r²SCAN predicts that BeAl2SiN4 (I-42m, #121) (remark: doubtful) has a reciprocal of the direction-averaged inverse hole effective mass of 0.725 m_e.